Simulation summary

Formula, Space group, Method, Formation energy [eV atom⁻¹], measured
AgAcOS, P4/nmm, r²SCAN, -2.22, -
KNaYCl5, C2/c, r²SCAN+rVV10, -2.43, -
GdMgB5O10, P21/c, r²SCAN, -2.89, -
C22H30NiS4, P-1, r²SCAN+rVV10, -0.09, -
Gd3AlC, Pm-3m, r²SCAN, -0.39, -
PdCo3Se8, C2/m, r²SCAN+rVV10, -0.31, -
CaAl2Si2O7(OH)2·H2O, Pna21, r²SCAN, -2.57, "CaAl2Si2O8(H2O)2 (lawsonite, Cmcm): formation enthalpy -1162.6 kcal/mol"
IrLaBa2O6, Fm-3m, r²SCAN, -2.53, -
Hg2VF8, C2/m, r²SCAN+U, -2.26, -
Cu3IrSr, Cmcm, r²SCAN, -0.03, -
TiMn3O8, P6_3mc, r²SCAN+U, -2.15, -
Sc2CoSn6, Cmmm, r²SCAN, -0.29, -
In2Au15Sr2, R-3m, r²SCAN, -0.33, -
TiPd4Pt3, Immm, r²SCAN, -0.48, -
Pd3Ge2, Cmcm, r²SCAN, -0.44, -
Cu2Sb2S5, C2/m, r²SCAN+rVV10, -0.21, -